DFT results

[BLYP] Al2NP (space group P3m1, No. 156), (11-20) surface plane, 5.2 Å thick layer: CBM depth below vacuum = 3.7 eV
[PBE0@PBE] ordered Hf0.5Zr0.5O2 (space group Pmmn, No. 59), (100) surface plane, 5.4 Å thick layer: CBM depth below vacuum = 1.2 eV